formula  space group  case  method  result
intermetallic TiCoPtRu  Pmmm  -  MACE-MPA-0 (machine-learned potential)  cell volume per atom 13.8 Å³/atom
PbSi₅C₆  P31m  -  DFT-PBE  stiffness matrix element C13 50.62 GPa; stiffness matrix element C33 473.0 GPa; stiffness matrix element C44 126.5 GPa; Poisson's ratio (Hill) 0.178; polycrystalline longitudinal elastic wave velocity vl 8.852 km s⁻¹; shear sound speed (polycrystalline) 5.538 km s⁻¹
zirconium tantalum carbide ZrTaC₂  R3̄m  -  vdW-DF2  cell volume per atom 12.7 Å³/atom
Cd5Hg2SeTe6  Imm2  +1% biaxial strain in the (001) plane  PET-OMAD-S+D3(BJ) (machine-learned potential)  cell volume per atom 32.3 Å³/atom
hcp iridium  -  biaxially strained by +2% in the (0001) plane  DFT (LDA)  near-Fermi-level density of states (DOS, window half-width ≈ 0.2 eV) 1.213 states/eV per atom; mean biaxial stress (tension positive) 12.89 GPa
KScTi2O6  Pmm2  -  PBE+U  mh* (harmonic average over directions) 2.181 mₑ
intermetallic PdFePt₃Ni₃  P4̄m2  -  RPBE  magnetization M 0.81 Bohr magnetons per atom
Cd₆ZnSeTe₆  Cm  -  DFT-PBE  cell volume per atom 34.3 Å³/atom